Simulation summary

Sc2InO (R-3m) by HSE → volume 17 Å³ per atom